Calculations on a surface Hf atom (bonded to 6 O, and to O of the adsorbate; 1.6 Å below the adsorbate-free surface's top heavy atom; one of 2 alike) beside the adsorbed product of the step O-H* + VO(OiPr)3 → O-VO(OiPr)2* + iPrOH on hydroxylated (-111) surface of monoclinic HfO₂ with 2.3 terminal and 2.3 bridging OH groups per nm² (at a coverage of 0.76/nm²) with r2SCAN ΔSCF on r2SCAN+rVV10 geometries (remark: its lab check passed, but had no case like this; the product may have lower forms; less sure for a transition metal in a compound) yield a ΔE_B(Hf 4f7/2) relative to the substrate line of 0.14 eV, a Hf 4f7/2 initial-state shift vs. the substrate line of 0.05 eV and a final-state relaxation term in BE(Hf 4f7/2) − BE(substrate Hf 4f7/2) of 0.09 eV.